Q: What does PET-OMat-S (machine-learned potential) give for orthorhombic ZnFe2LiAs2 (Pmma, orthorhombic)?
A: The E_f is -0.28 eV/atom.

Q: What does DFT-PBEsol give for orthorhombic BiPd4Sr2AsP2 (Amm2, orthorhombic)?
A: The E_f is -0.76 eV/atom.

Q: What does rSCAN give for orthorhombic NbY3O7 (Cmcm, orthorhombic) (remark: doubtful: it includes the strain energy of another functional's geometry)?
A: The E_f is -3.70 eV/atom.

Task: estimate the DFT-PBE result for Sc4In2GaAlN8 (Cm) (remark: doubtful: it includes the strain energy of another functional's geometry).
Answer: E_f -0.96 eV/atom

Task: estimate the DFT-r2SCAN result for monoclinic ZrSe2 (P21/c, monoclinic).
Answer: E_f -1.47 eV/atom

Q: What does PBE+D3(BJ) give for an ultrathin sheet of monoclinic WTaS4 (Cm, monoclinic) (1-layer slab)?
A: The E_f is -0.95 eV/atom.

Task: estimate the DFT-PBE result for orthorhombic VGeSi (F222, orthorhombic).
Answer: E_f -0.26 eV/atom

Task: estimate the DFT-PBEsol result for trigonal SnMg2S3 (P-3m1, trigonal).
Answer: E_f -1.10 eV/atom

Task: estimate the DFT-PBE result for an ultrathin sheet of GeP.
Answer: E_f -0.02 eV/atom

Task: estimate the PET-OMAD-S (machine-learned potential) result for HfTiTaN3 (P3m1).
Answer: E_f -1.67 eV/atom

Task: estimate the DFT-PBEsol result for hexagonal Mo3NbHf2N6 (P-62m, hexagonal).
Answer: E_f -1.02 eV/atom

Task: estimate the PET-OMat-S (machine-learned potential) result for Na3AgLi4Se4 (P-43m).
Answer: E_f -1.00 eV/atom

Q: What does SevenNet-0 (machine-learned potential) give for tetragonal Cd3F2Br4 (I4/mmm, tetragonal)?
A: The E_f is -1.26 eV/atom.

Q: What does PET-OMAD-S (machine-learned potential) give for an ultrathin sheet of 2H-TaS2 (1-layer slab) (remark: doubtful: it includes the strain energy of another functional's geometry)?
A: The E_f is -1.11 eV/atom.

Q: What does DFT-PBEsol give for rhombohedral Zn8Hg2SeS5Te4 (R3m, rhombohedral) (remark: doubtful)?
A: The E_f is -0.41 eV/atom.

Task: estimate the PET-MAD-S 1.6 (machine-learned potential) result for monoclinic AlGaInPAs2 (Cc, monoclinic).
Answer: E_f -0.49 eV/atom